DFT results

alpha-CsSO2F (space group Pnma) | DFT-HSE06 | theoretical direct gap E$_g$^dir: 6.20 eV
sodium metagermanate (space group No. 36) | DFT-HSE06 | theoretical direct gap E$_g$^dir: 5.16 eV | theoretical band gap with SOC: 4.92 eV
pyrochlore bismuth platinate | DFT-HSE06 | theoretical direct gap E$_g$^dir: 2.24 eV
Cs$_2$PdH$_6$ (space group No. 225) | r²SCANh | theoretical direct gap E$_g$^dir: 4.35 eV | volumetric mass density: 3.46 g/cm3 | formation energy ΔE$_{cp}$ relative to the most competing phases: -9 meV/atom